La2ZnVO6 in P21/c, monoclinic
functional: r2SCAN+U
highest phonon frequency ω_max: 703 1/cm
centroid of the phonon DOS: 303 1/cm
TD derived from the average phonon frequency: 582 K
maximum phonon gap: 19 1/cm
phonon zero-point energy EZP: 56.4 meV per atom
specific heat at constant volume at 298 K: 0.416 J/g·K

LaRhTe in F-43m, cubic
functional: r2SCAN and r2SCAN+rVV10
remark: signs depend on the cell's orientation
electrooptic constant r41: -1.83 pm/V

Hf3ZrO8 in P1, triclinic
functional: DFT-r2SCAN
ΔE_hull: 20 meV per atom
cohesive energy: 7.73 eV/atom
crystal density: 9.33 g/cm³
ΔHf (incl. SOC): -3.763 eV/atom

arsenopyrite-type iridium dinitride
functional: DFT-r2SCAN
vibrational free energy at 50 K: 98 meV per atom
vibrational free energy at 100 K: 98 meV per atom
vibrational free energy at 200 K: 93 meV per atom
vibrational free energy at 298 K: 83 meV per atom
vibrational free energy at 600 K: 23 meV per atom
vibrational free energy at 1000 K: -106 meV per atom

Sr2Re6S11 in R-3c, at 600 K
functional: DFT-r2SCAN
frequency at which the normalised accumulated lattice thermal conductivity for 100 nm crystallites reaches 50%: 34 1/cm
frequency at which the normalised accumulated lattice thermal conductivity for 100 nm crystallites reaches 90%: 153 1/cm

MgPtAu2O4 in P2/m, monoclinic, holes
functional: HSE06+SOC
(S²σ/τ)_max at T = 300 K: 4.3 ×10¹⁰ W/(m K² s)
(S²σ/τ)_max at T = 600 K: 12 ×10¹⁰ W/(m K² s)
(S²σ/τ)_max at T = 900 K: 28 ×10¹⁰ W/(m K² s)

cobalt digermanide in Cmce, orthorhombic
functional: DFT-r2SCAN
square root of the a-axis mean-square displacement of Co at 298 K: 0.067 angstrom
Co rms displacement from equilibrium along b, ⟨u_b²⟩^(1/2), at 298 K: 0.071 angstrom
u_rms,∥c(Co, 298 K): 0.071 angstrom
square root of the a-axis mean-square displacement of Ge at 298 K: 0.076 angstrom
Ge rms displacement from equilibrium along b, ⟨u_b²⟩^(1/2), at 298 K: 0.071 angstrom
u_rms,∥c(Ge, 298 K): 0.071 angstrom

Hf6ON in R-3, rhombohedral
functional: DFT-r2SCAN
vibrational free energy at 50 K: 39 meV per atom
vibrational free energy at 100 K: 35 meV per atom
vibrational free energy at 200 K: 17 meV per atom
vibrational free energy at 298 K: -11 meV per atom
vibrational free energy at 600 K: -137 meV per atom
vibrational free energy at 1000 K: -364 meV per atom

YMoO3 in Pnma, orthorhombic
functional: r2SCAN+U
average frequency weighted by the Y partial VDOS: 173 1/cm
average frequency weighted by the Mo partial VDOS: 235 1/cm
average frequency weighted by the O partial VDOS: 414 1/cm

Cr2TiO5 in Cmcm, orthorhombic, 600 K
functional: r2SCAN+U
third-order force as a percentage of the second-order force for classical thermal displacements: 19
percentage contribution of four-phonon processes to the scattering of heat-carrying phonons: 7
percentage contribution of tunneling to thermal conductivity: 6

BiMnO(AsO4) in P-1, at 300 K
functional: r2SCAN+U
frequency at which the normalised accumulated lattice thermal conductivity for 100 nm crystallites reaches 50%: 48 1/cm
frequency at which the normalised accumulated lattice thermal conductivity for 100 nm crystallites reaches 90%: 191 1/cm

SrAlGeH in P3m1, at 300 K
functional: DFT-r2SCAN
lattice heat conductivity: 8.9 W/(m·K)
lattice thermal conductivity κl in the absence of isotopic disorder: 9.3 W/(m·K)
κL at 100 nm grain size: 6.1 W/(m·K)
phononic thermal diffusivity: 5.5 mm²/s
constant-volume heat capacity: 1.60 MJ/(m³ K)
heat-capacity-weighted mean anharmonic linewidth relative to frequency (%): 0.80

La3Cu4P4O2 in I4/mmm, tetragonal
functional: DFT-r2SCAN
average frequency weighted by the La partial VDOS: 129 1/cm
average frequency weighted by the Cu partial VDOS: 117 1/cm
average frequency weighted by the P partial VDOS: 255 1/cm
average frequency weighted by the O partial VDOS: 374 1/cm

calcium carbonate in P321, trigonal
functional: DFT-r2SCAN
remark: signs depend on the cell's orientation
nonlinear optical coefficient d11: 0.94 pm/V

monoclinic Gd2O3 in C2/m
functional: r2SCAN and HSE06
high-frequency dielectric constant: 4.05
ε_ion: 20.3
RI: 2.01
optical anisotropy Δn: 0.039
below-bandgap Fresnel reflectance: 0.113
optical polarizability: 8.71 Å³ per formula unit
lab value: refractive index = 2.04 (B-type, at 589 nm, only one index listed); Gd2O3 (phase not stated): electronic permittivity = 4.4 (from n squared)

LiMnO(PO4) in P-1
functional: r2SCAN+U
per-axis rms displacement of Li atoms from equilibrium at 298 K: 0.174 angstrom
per-axis rms displacement of Mn atoms from equilibrium at 298 K: 0.058 angstrom
per-axis rms displacement of P atoms from equilibrium at 298 K: 0.060 angstrom
per-axis rms displacement of O atoms from equilibrium at 298 K: 0.082 angstrom